Compound & Space group & System & Theory & Remark & Result \\
\hline
interstitial C at the Σ5 (310)[001] symmetric tilt grain boundary in fcc Cu & - & one C atom per 0.20 nm² of boundary, pulled along its normal at 0 K with the lateral lattice held, 40-site bicrystal 3.6 Å across at its narrowest with boundaries 12 Å apart & RPBE & not checked against measurements; usually a few % past an instability & peak normal stress σ_max in an ab initio tensile test 11.8 GPa \\
N-terminated ε-TaN(101̄1) surface with one N atom 2.4 Å below it replaced by Mg & - & magnesium relaxes away from the ideal site & rev-vdW-DF2 & this method missed its lab check on pure metals; metastable, as the impurity lies over 1 eV lower away from the site & E_sub(Mg_N), references solid Mg and gaseous NH₃ − 3/2 H₂ 8.25 eV \\
amorphous In-Ga oxide (In:Ga = 3:1) & - & O atom (bonded to 4 In; 2.82 Å from the defect) at an O vacancy (charge 0; the missing O was bonded to 2 In and 1 Ga; nearest metals In at 1.6 Å, Ga at 1.6 Å, In at 2.3 Å, In at 3.2 Å and Ga at 3.5 Å) & DFT-r2SCAN & such values missed their lab check; a learned potential made the glass & nuclear quadrupole coupling constant C_Q of ¹⁷O -1.25 MHz; quadrupolar asymmetry 0.70 \\
indium zinc oxide (amorphous, 1 In per 2 Zn) & - & 24 In atoms, undefected host, quenched structure no. 6 & r²SCAN with semicore states & such values missed their lab check, which had only other elements; a learned potential made the glass & avg. ¹¹⁵In QCC magnitude (C_Q, all sites) 221 MHz; site-averaged magnitude of the ¹¹⁵In NMR quadrupolar coupling C_Q (15 sites with 5 O in the first coordination shell) 237 MHz; site-averaged magnitude of the ¹¹⁵In NMR quadrupolar coupling C_Q (9 sites with 6 O in the first coordination shell) 194 MHz \\
α-cristobalite SiO2(101) with 2.4 OSiMe3 and 2.4 OH per nm² & - & C atom (in a molecule with no bond to the surface; bonded to 3 H and C) of intact adsorbed BuNH2, coverage 0.61 per nm² & r²SCAN ΔSCF on r²SCAN+rVV10 geometries & not checked against measurements; one of several forms of this termination & core-level C 1s binding-energy shift (relative to C bonded to 3 H and C in gaseous BuNH2) -0.49 eV; initial-state part of the C 1s shift (relative to C bonded to 3 H and C in gaseous BuNH2) 0.15 eV; final-state (screening) part of the C 1s shift (relative to C bonded to 3 H and C in gaseous BuNH2) -0.64 eV \\
the reaction Al(N(CH3)2)2(Cp)* → Al(N(CH3)2)(Cp)* + N(CH3)2* on Al/Cu-terminated θ-CuAl2(101) & - & - & harmonic transition-state theory on r²SCAN+rVV10//rev-vdW-DF2 & the same calculation in rev-vdW-DF2 missed its lab check on barriers; the surface itself rearranges & log10(kf/s⁻¹) at 200 °C 8.8; log10(kf/s⁻¹) at 300 °C 9.7; log10(kf/s⁻¹) at 400 °C 10.3 \\
monoclinic ScAl₇N₈ & Cm & Kᵢ, chemically ordered alloy, elemental reservoirs (Δμi = 0 for all species) & r²SCAN with HSE06 band edges & a lower state may be missing; not converged with the cell's size; not checked against measurements & E_form (EF at midgap) 7.33 eV; favored charge state for the Fermi level at the gap center 1 e \\
HfSiO4 & I41/amd & Si on Hf's site next to Si on Hf's site, charge +1, spin 1/2, about C1 symmetry & PBEsol on HSE06 geometries & - & total spin population on the Hf atoms -0.01 electrons; total spin population on the O atoms 1.02 electrons; total spin population on the Si atoms -0.01 electrons \\
m-HfO₂ & - & F_O–Nb_Hf, lowest formation energy configuration for each q & DFT-r2SCAN & not checked against measurements & E(+/0) - E_VBM 3.35 eV; pressure coefficient of the (+1/0) transition level relative to the valence band maximum 25 meV/GPa; pressure coefficient of the (+1/0) transition level relative to the conduction band, as depth below the CBM -19 meV/GPa \\
aqueous cleavage of the Si-Si bond of Si(OSiH3)(SiH3)(OH)-SiH3 (a cluster model of silicon with oxygen) by F⁻ & - & associative pathway, 3 additional explicit waters, etchant concentration 1 mol/L & ωB97M-V/SMD//B3LYP-D4 & this method missed its lab check; no saddle was found, so a constrained structure stands in for it & electronic energy of the first saddle point (Si–F bond formation) measured from the separated reactants -57.6 kJ mol⁻¹ \\
β-ZrF₄(100) surface & - & ligand transfer F* + Ga(NMe2)3 → NMe2* + GaF(NMe2)2, which hands NMe2 to a top Zr atom (originally bonded to 6 F), 1.54 nm² surface cell & HSE06-D3(BJ)//r²SCAN+rVV10 & not checked against measurements & adsorption energy before reaction (negative if bound) -1.79 eV; reaction energy from the separated reactants to the separated products -0.12 eV; E(adsorbed products) − E(separated reactants) -1.23 eV; desorption energy of the product molecule 1.10 eV \\
O vacancy with added H near the interface of amorphous Al₂O₃ on β-Ga₂O₃(2̄01) & - & 5.0 Å deep in a-Al₂O₃, measured from interface 1 & HISS & one site in one model; not checked against measurements & H binding energy at fixed charge state q = +1 (free-atom reference, positive = bound) 3.86 eV; binding energy (positive if bound) relative to a free H atom (Fermi level at the CBM of β-Ga2O3) 3.33 eV \\